Simulation summary

* SiOCH model surface of methylated a-SiO2 (2.8 Si-CH3/nm², 1.4 OH/nm²), reaction O-H* + Ru(EtCp)(NC4H4) → O-Ru(EtCp)* + pyrrole (Ru(EtCp)(NC4H4) = (ethylcyclopentadienyl)(pyrrolyl)ruthenium) at a full inhibitor layer of (dimethylamino)trimethylsilane (bound by SiMe3(NMe2) + H* → SiC3H9* + C2H7N; 0.7 per nm²), 10 Pa gas pressure, 1.45 nm² cell: transition-state theory on r2SCAN+rVV10 (remark: not checked against measurements; from a constrained structure, not a true saddle; one patch of a glass that a learned potential made; the slab may have a lower form; the true top may be higher; with estimated vibrations) log10 of the site-normalised net rate (s⁻¹) at 150 °C, parallel reactions not considered -14.5, log10 of the site-normalised net rate (s⁻¹) at 250 °C, parallel reactions not considered -11.1, log10 of the site-normalised net rate (s⁻¹) at 350 °C, parallel reactions not considered -8.8